First-principles data

r²SCAN with HSE06 band edges gives the Sr self-interstitial (Srᵢ) in SrAu₂O₄ [No. 88] (remark: further charges may be stable) an E_ZPL (hole capture, initial charge +1) of 2.27 eV, a Franck–Condon relaxation energy on hole trapping by the +1 charge state of 0.58 eV, a mean phonon energy of the q → q + 1 hole-capture transition with q = +1 of 47 meV, a classical barrier ΔEb for non-radiative hole capture in the +1 charge state of 1.22 eV, an Eem (radiative h⁺ capture, initial charge +1) of 1.68 eV and a free-to-bound emission linewidth at 300 K (hole capture in charge state +1) of 0.46 eV.

r²SCAN with HSE06 band edges predicts that N replacing Se (NSe) in thorium oxide selenide [No. 129] has a zero-phonon line for electron capture in charge state 0 of 1.19 eV, a reorganization energy for electron capture by the q = 0 defect of 0.71 eV, an avg. phonon energy (e⁻ capture at q = 0) of 35 meV, a lower bound on the electron–phonon coupling strength (Huang–Rhys S) for electron capture at defect charge 0 of 20.2, a classical energy barrier to non-radiative electron capture by the defect in charge state 0 of 0.08 eV and a PL band maximum ħω_max for radiative capture of a CBM electron in charge state 0 of 0.48 eV.

r²SCAN with HSE06 band edges predicts that Co replacing Al (CoAl) in AgCd₂AlO₄ [No. 121] has an E_ZPL (hole capture, initial charge 0) of 1.16 eV, a Franck–Condon relaxation energy on hole trapping by the 0 charge state of 0.46 eV, a mean phonon energy of the q → q + 1 hole-capture transition with q = 0 of 58 meV, a lower bound on the Huang–Rhys factor S for hole capture in charge state 0 of 7.9, a classical barrier ΔEb for non-radiative hole capture in the 0 charge state of 0.26 eV and an Eem (radiative h⁺ capture, initial charge 0) of 0.70 eV.

r²SCAN with HSE06 band edges gives Fe replacing Zn (FeZn) in CdZnSi₂P₄ [No. 82] an E_ZPL (hole capture, initial charge -1) of 1.46 eV, a Franck–Condon relaxation energy on hole trapping by the -1 charge state of 0.14 eV, a mean phonon energy of the q → q + 1 hole-capture transition with q = -1 of 34 meV, a lower bound on the Huang–Rhys factor S for hole capture in charge state -1 of 4.1, a classical barrier ΔEb for non-radiative hole capture in the -1 charge state of 3.04 eV and an Eem (radiative h⁺ capture, initial charge -1) of 1.31 eV.

r²SCAN with HSE06 band edges predicts that a F vacancy (VF) in YSnF₇ [No. 14] (site 4e at 0.48 0.23 0.36) has an E_ZPL (hole capture, initial charge 0) of 5.07 eV, a Franck–Condon relaxation energy on hole trapping by the 0 charge state of 2.59 eV, a mean phonon energy of the q → q + 1 hole-capture transition with q = 0 of 46 meV, a classical barrier ΔEb for non-radiative hole capture in the 0 charge state of 0.60 eV, an Eem (radiative h⁺ capture, initial charge 0) of 2.48 eV and a free-to-bound emission linewidth at 300 K (hole capture in charge state 0) of 0.96 eV.

r²SCAN with HSE06 band edges predicts that N on O's site in clinoenstatite (MgSiO3) [P21/c] (site 4e at 0.39 0.22 0.51) has a zero-phonon line for electron capture in charge state 0 of 3.87 eV, a reorganization energy for electron capture by the q = 0 defect of 1.38 eV, an avg. phonon energy (e⁻ capture at q = 0) of 89 meV, a lower bound on the electron–phonon coupling strength (Huang–Rhys S) for electron capture at defect charge 0 of 15.6, a classical energy barrier to non-radiative electron capture by the defect in charge state 0 of 1.12 eV and a PL band maximum ħω_max for radiative capture of a CBM electron in charge state 0 of 2.49 eV.

r²SCAN+rVV10 with HSE06 band edges gives S on P's site in BaP4Te2 [Pnma] (site 4c at 0.1 0.25 0.67) (remark: further charges may be stable) an E_ZPL (hole capture, initial charge -1) of 0.86 eV, a Franck–Condon relaxation energy on hole trapping by the -1 charge state of 0.31 eV, a mean phonon energy of the q → q + 1 hole-capture transition with q = -1 of 17 meV, a lower bound on the Huang–Rhys factor S for hole capture in charge state -1 of 18.2, a classical barrier ΔEb for non-radiative hole capture in the -1 charge state of 0.23 eV and an Eem (radiative h⁺ capture, initial charge -1) of 0.54 eV.

r²SCAN with HSE06 band edges predicts that the Li self-interstitial (Liᵢ) in lithium caesium sulphate [No. 62] (remark: further charges may be stable; The perfect crystal gains by a distortion that a defect or a carrier set off in another calculation, so it is probably unstable at 0 K, and these numbers are for the undistorted form) has an E_ZPL (hole capture, initial charge 0) of 5.65 eV, a Franck–Condon relaxation energy on hole trapping by the 0 charge state of 3.64 eV, a mean phonon energy of the q → q + 1 hole-capture transition with q = 0 of 59 meV, a lower bound on the Huang–Rhys factor S for hole capture in charge state 0 of 61.3, a classical barrier ΔEb for non-radiative hole capture in the 0 charge state of 0.28 eV and an Eem (radiative h⁺ capture, initial charge 0) of 2.01 eV.